Simulation summary

BaHfP2O8 (space group C2/m) by DFT-HSE06 => electron effective mass 0.95 m_e
Sb2VO5 (space group P-1, no. 2), Bi incorporated on the Sb sublattice, 1 of 8 replaced by DFT-PBEsol => net spin moment of the cell 0.000 μB, largest spin moment on one atom 0.880 μB
W2Mo2Ir3Pt (space group Pmm2, no. 25) by HSE03 => density of states within about 0.4 eV of the Fermi level 0.480 states/eV per atom
La2FeAlO6 (space group I4/m, no. 87), neutral La-site vacancy, cell size N_atoms = 40 by OFR2 (remark: not the ground state) => net spin moment of the cell 7 μB, largest spin moment on one atom 1.494 μB
HgZn4S4Se (space group Imm2, no. 44) by DFT-r2SCAN => volume 21.4 Å³/atom
ordered LiCl0.5Br0.5 (space group P-4m2, no. 115) by DD-PBE0 => theoretical widest gap near the Fermi level 8.107 eV, theoretical gap between filled and empty levels 8.107 eV
(1 0 0)-oriented ordered Ta0.5Nb0.5Se4 surface (space group P422, no. 89), 17.6-Å-thick slab by DFT-PBEsol => work function 5.32 eV
InSn5GaBi (space group P4/mmm, no. 123) by MACE-MPA-0 (machine-learned potential) (remark: doubtful: it relaxed to a cell whose proportions differ from the given one's by over 8%) => energy of mixing from In6GaBi and Sn6GaBi in the P4/mmm structure -0.422 meV/atom
La2Au4CuGa3 (space group P-4m2, no. 115), Co incorporated on the Au sublattice (site 2 of 3), 1 of 16 replaced by DFT-PBEsol => density of states within about 0.4 eV of the Fermi level 0.605 states/eV per atom, spin polarisation near the Fermi level -0.92 %, net spin moment of the cell 0.315 μB
Ta2Nb5 (space group C2/m), neutral Nb-on-Ta antisite, 28-atom cell by DFT-r2SCAN => density of states within about 0.4 eV of the Fermi level 1.302 states/eV per atom
(1 1 0)-oriented K2Li2SnTe4 surface (space group Fmm2, no. 42), 4.3-Å-thick slab by DFT-HSE06 => ionization potential 5.75 eV
A15 V3Co by DFT (LDA) => density of states within about 0.4 eV of the Fermi level 1.061 states/eV per atom
MgSc2Si2 (space group P4/mbm) by LAK => density of states within about 0.4 eV of the Fermi level 0.319 states/eV per atom
GdNiAl (space group P-62m, no. 189) by DFT-PBEsol => density of states within about 0.4 eV of the Fermi level 0.738 states/eV per atom, spin polarisation near the Fermi level -1.17 %, largest spin moment on one atom 6.817 μB
(11-20)-oriented ordered LaAs0.5Sb0.5 surface (space group P6_3/mmc, no. 194), 4.4-Å-thick slab by WC => electron affinity 2.87 eV
Y3ScO6 (space group R-3), Sr substituting for Sc (site 2 of 2), 1 in 4 by DFT-PBEsol => theoretical widest gap near the Fermi level 4.370 eV, theoretical gap between filled and empty levels 0.000 eV
Hf3Al2, (100)-oriented film, ~11 Å thick, outermost Al replaced by Sn by DFT-r2SCAN => work function 3.96 eV
ZrCd3 (space group Pm-3m) by TM (remark: doubtful: it includes the strain energy of another functional's geometry) => formation energy -0.13 eV/atom
CuSbSnS4 (space group Imma, no. 74), neutral interstitial S, 28-atom supercell, referenced to the pure elements by r2SCAN+rVV10+SOC => formation energy 1.00 eV
Mg4Sn3 (space group Immm) by SevenNet-0 (machine-learned potential) => volume 23.9 Å³/atom
AgGaTe2 (space group I-42d), Ta substituting for Ag, 1 in 8 by DFT-HSE06 (remark: doubtful: it includes the strain energy of another functional's geometry) => substitution energy 3.48 eV
HfCoIn5 (space group P4/mmm, no. 123), neutral Co on the In site (12-fold site), cell size N_atoms = 28 by DFT-r2SCAN => density of states within about 0.4 eV of the Fermi level 0.426 states/eV per atom, spin polarisation near the Fermi level -2.82 %, net spin moment of the cell 1.035 μB, largest spin moment on one atom 1.701 μB
Y4AlCl5 (space group P-1, no. 2), neutral Cl-site vacancy (site 3 of 3), 30-atom supercell, referenced to the pure elements by DFT-PBEsol => formation energy 4.28 eV
AgSnBi (space group I4mm) by DFT-HSE06 => density of states within about 0.2 eV of the Fermi level 0.351 states/eV per atom